orthorhombic ScCuZn₄ (space group Pmma)
functional: DFT (r2SCAN)
real permittivity ε′ at 633 nm: -3.8
imaginary relative permittivity (2nk) at 633 nm: 22

tetragonal Y₄ScIn₅ (space group P4/mmm)
functional: DFT (r2SCAN)
per-atom electron population of the occupied In(5p) states: 2.2
centre of gravity of the occupied In 5p states with respect to the Fermi energy: -2.38 eV

rhombohedral BaPdCuIn (space group R3m)
functional: DFT (r2SCAN)
C11: 105 GPa
C12: 54.5 GPa
C13: 22.1 GPa
C33: 70.8 GPa
C44: 11.1 GPa
C14: -2.5 GPa

wurtzite cadmium telluride (space group P6₃mc)
functional: r2SCAN+rVV10
shear modulus: 13.1 GPa
Young's modulus (Y): 35.6 GPa
Poisson's coefficient ν: 0.36
calculated density: 5.75 g/cc
B: 42.3 GPa
A^U: 0.28
experimental value: density = 5.9 g/cm³ (wurtzite, 300 K); CdTe (F-43m): shear modulus = 14.2 GPa, Poisson's ratio = 0.4; CdTe (cubic, F-43m): Young's modulus = 36.52 GPa; CdTe (zincblende, F-43m): bulk modulus = 42.4 GPa

orthorhombic Ba₂MnZrS₅ (space group Cmc2₁)
functional: hybrid DFT (HSE06)
computed smallest direct band-gap energy Eg,dir: 1.75 eV

tetragonal Ir₂AuB₂ (space group I4/mmm)
functional: DFT (r2SCAN)
mean Bader atomic volume of iridium: 16.3 Å³
mean Bader atomic volume of gold: 17.7 Å³
mean Bader atomic volume of boron: 5.3 Å³

monoclinic CeTiO₃Br (space group C2/m)
functional: r2SCAN+U
magnetic moment per atom: 0.17 μB/atom

monoclinic Sc₃Au₂Ga₄ (space group C2/m)
functional: DFT (r2SCAN)
average imaginary part of the interband relative permittivity (800–2500 nm): 33

monoclinic Mg₂NiGe₂ (space group C2/m)
functional: DFT (r2SCAN)
mean Bader atomic volume of magnesium: 6.4 Å³
mean Bader atomic volume of nickel: 17.9 Å³
mean Bader atomic volume of germanium: 26.6 Å³

cubic ZrCoIrAl (space group F-43m)
functional: DFT (r2SCAN)
imaginary part of the interband dielectric function at 0.5 eV: 31
imaginary part of the interband dielectric function at 0.75 eV: 29
imaginary part of the interband dielectric function at 1 eV: 14
imaginary part of the interband dielectric function at 1.25 eV: 11
imaginary part of the interband dielectric function at 1.5 eV: 9.9
imaginary part of the interband dielectric function at 2 eV: 13

monoclinic Rb₂SrNpO₄ (space group P2/m)
functional: DFT (r2SCAN)
formation energy: -2.66 eV/atom

HfZr2Ni2Rh2As4 (space group Pm)
functional: DFT (r2SCAN)
Drude plasma frequency: 2.02 eV
vF,rms: 1.90 ×10⁵ m/s
ρλ: 25.1 ×10⁻¹⁶ Ω m²
min. plasma freq.: 1.39 eV
plasma frequency along the direction where it is highest: 2.45 eV
electrical resistivity times electron mean free path (ρ·λ) for transport along the best axis: 18.5 ×10⁻¹⁶ Ω m²

Sr2Pd3Bi4 (space group I4/mmm)
functional: r2SCAN+rVV10
cell volume per atom: 26.4 Å³ per atom

CaRh6As4 (space group P-6m2)
functional: DFT (r2SCAN)
calcium 3d density of states at the Fermi energy per eV per calcium atom: 0.17
rhodium 4d density of states at the Fermi energy per eV per rhodium atom: 0.61
arsenic 4s density of states at the Fermi energy per eV per arsenic atom: 0.026
arsenic 4p density of states at the Fermi energy per eV per arsenic atom: 0.26

tetragonal TiV₂Fe₃ (space group P4/mmm)
functional: DFT (r2SCAN)
average imaginary part of the interband relative permittivity (800–2500 nm): 31

rhombohedral Sr₂CaNi₉ (space group R-3m)
functional: DFT (r2SCAN)
ρλ along the worst axis: 29.8 ×10⁻¹⁶ Ω m²
current spin polarisation P: 9 %

Ga2CrCl8 (space group C2/m)
functional: r2SCAN+U+rVV10 shifted to the HSE06 gap
RI (long-wavelength limit): 1.71
electronic part of the relative permittivity (εel): 2.93
n(589 nm): 1.73
optical anisotropy Δn in the long-wavelength limit: 0.069
birefringence Δn at 589 nm: 0.074
V-number: 44

tetragonal PdAuSn₄ (space group P4/mmm)
functional: DFT (r2SCAN)
DOS at the Fermi level: 0.39 per eV per atom

monoclinic La₆RhCl₁₁ (space group C2/m)
functional: r2SCAN+rVV10
DOS effective mass md* of the conduction band: 9.6 m₀
300 K effective density of conduction-band states NC: 7.5e+20 cm^-3
energy separation to the next conduction band: 0.09 eV
hole mass: 5.0 m₀
hole DOS effective mass: 5.7 m₀
effective DOS Nv (T = 300 K): 3.4e+20 cm^-3

FeSi2 (space group Cmce)
functional: DFT (r2SCAN)
electron band mass: 3.70 m₀

alpha-pentalithium aluminate
functional: hybrid DFT (HSE06)
computed energy gap: 6.63 eV

rhombohedral K₇PbBi₂B₁₅O₃₀ (space group R32)
functional: DFT (r2SCAN)
distance to the convex hull: 19 meV atom⁻¹
cohesive energy Ec: 5.88 eV/atom
calculated density: 3.24 g/cc
heat of formation with spin-orbit effects included: -2.369 eV/atom

cubic MnFeNiSi (space group F-43m)
functional: DFT (r2SCAN)
unscreened Drude ħω_p: 4.57 eV
lowest volume plasmon energy Ep: 19.03 eV
solar energy absorption of an opaque layer: 49 %
T_vis of a 10 nm film: 21 %
average imaginary part of the interband relative permittivity (800–2500 nm): 14

tetragonal HfFe₂P₂ (space group I4/mmm), 57Fe Mössbauer resonance
functional: DFT (r2SCAN)
Fe isomer shift δ (vs. α-Fe): 0.19 mm/s
quadrupole splitting (QS) at the Fe site: -0.03 mm/s
EFG Vzz (Fe): -0.152 ×10²¹ V/m²
Fe-site field-gradient asymmetry parameter: 0.00